Computed values

compound & case & functional & remark & E$_{ads}$ (negative for stable adsorption) [eV] \\
\hline
TiCp(OMe)3 adsorbed on α-cristobalite SiO2(101) with 4.9 single silanols per nm² & coverage 0.61 per nm², intact & HSE06-D3//r2SCAN+rVV10 & the same calculation in r2SCAN+rVV10 missed its lab check & -1.30 \\